Computed values

We ran r2SCAN on Sr4RuO6 in R-3c and found that its electric field gradient Vzz at Ru is -19.7 ×10²¹ V/m², its asymmetry parameter η of the Ru EFG tensor is 0.00, its magnitude of the Ru quadrupole coupling constant is 219 MHz, its highest-frequency Ru NQR line is 65.8 MHz, its electric field gradient Vzz at O is 6.83 ×10²¹ V/m² and its asymmetry parameter η of the O EFG tensor is 0.53.
We ran r2SCAN on Ni5CaAs3 in #63 and found that its volume per atom is 14 Å³/atom.
We ran r2SCAN on Ni15Mn4Nb in #123 and found that its per-atom electron population of the occupied Nb(4d) states is 4.4, its occupied Nb 4d band center relative to the Fermi level is -3.63 eV, its per-atom electron population of the occupied Mn(3d) states is 5.7, its occupied Mn 3d band center relative to the Fermi level is -2.60 eV, its per-atom electron population of the occupied Ni(3d) states is 8.8 and its occupied Ni 3d band center relative to the Fermi level is -2.19 eV.
When ordered Sr2.5Ca0.5Sb2 in #12 is calculated with r2SCAN+rVV10 shifted to the HSE06 gap, the RI at 589 nm (22° from the c axis) is 3.34, the refractive index at 589 nm in a direction 20° from the a axis is 3.61 and the index of refraction along b at a wavelength of 589 nm is 3.75.
When In2Ir12Si7 in #174 is calculated with r2SCAN, the Fermi-level density of states is 0.35 per eV per atom.
We ran r2SCAN on SnCoFe2C in #65 and found that its average Bader volume per Fe atom is 10.5 Å³, its average Bader volume per Co atom is 11.1 Å³, its average Bader volume per Sn atom is 17.8 Å³ and its average Bader volume per C atom is 8.9 Å³.
We ran r2SCAN+rVV10 on C12H34Gd2N2O26P4 in P-1 and found that its per-atom electron population of the occupied O(2p) states is 4.9 and its O 2p-band center vs. VBM (occupied states) is -3.07 eV.
We ran r2SCAN on ordered Ta7W0.5Mo0.5 in #123 and found that its calculated Eg is 0.0 eV.
We ran r2SCAN on LaZnSnH in P4/nmm and found that its ΔEf is -0.7 eV atom⁻¹.
When TiNi4Zn in F-43m is calculated with r2SCAN, the ΔEf is -0.3 eV atom⁻¹.
We ran r2SCAN shifted to the HSE06 gap on Nb4Mg2K2O13 in #12 and found that its direct optical absorption onset E_onset at 1 μm⁻¹ is 4.71 eV, its calculated blueshift of the absorption onset from the bandgap is 0.23 eV, its direct optical absorption onset E_onset at 10 μm⁻¹ is 5.43 eV, its linear absorption coefficient (direct transitions, 589 nm) is 0.00 per μm and its ideal solar cell efficiency for a 0.5 μm thick absorber with direct absorption only is 0.0 %.
We ran r2SCAN+U on AcCrPuO6 in P-31c and found that its E_hull is 179 meV atom⁻¹ and its ρ_calc is 7.69 g/cm3.
We ran r2SCAN on RhRbSeS in #160 and found that its electric field gradient Vzz at Se is -8.64 ×10²¹ V/m², its asymmetry parameter η of the Se EFG tensor is 0.00, its electric field gradient Vzz at S is -5.11 ×10²¹ V/m², its asymmetry parameter η of the S EFG tensor is 0.00, its magnitude of the S quadrupole coupling constant is 8.58 MHz and its highest-frequency S NQR line is 4.29 MHz.
We ran r2SCAN on PdCo6Sc12 in #204 and found that its net magnetization is 0.0 μ_B/atom.
We ran r2SCAN+U shifted to the HSE06 gap on UCs2SeBr5 in #107 and found that its ordinary index no at 589 nm (E ⊥ c) is 1.96 and its refractive index nc at 589 nm is 2.24.
When C19H16FeOS in #1 is calculated with r2SCAN+rVV10, the per-atom electron population of the occupied Fe(3d) states is 6.7, the Fe 3d-band center vs. VBM (occupied states) is -0.62 eV, the per-atom electron population of the occupied H(1s) states is 0.7, the H 1s-band center vs. VBM (occupied states) is -6.89 eV, the per-atom electron population of the occupied C(2p) states is 2.8 and the C 2p-band center vs. VBM (occupied states) is -5.51 eV.